HISS predicts that a (001) film of Pt3AgCu8 (about 13 Å thick ({111} on the underlying cubic axes), with Ni for the outermost Cu) (remark: doubtful: the cells may differ in a second way, such as a distortion that only some of them made, so their differences needn't come from the stated change) has a DOS within ~0.2 eV of E_F of 0.201 states/eV per atom.